DFT (r2SCAN) run on interstitial hydrogen in amorphous indium aluminum zinc oxide (In:Al:Zn = 3:1:2) (remark: a learned potential made the glass; not checked against measurements; leaves out levels buried in the valence band; some of its traps are shallow in r2SCAN, and may ionise in a larger cell) finished: standard deviation over sites of the occupied Kohn-Sham defect level, charge -1, hydroxyl beside two trapped electrons = 0.33 eV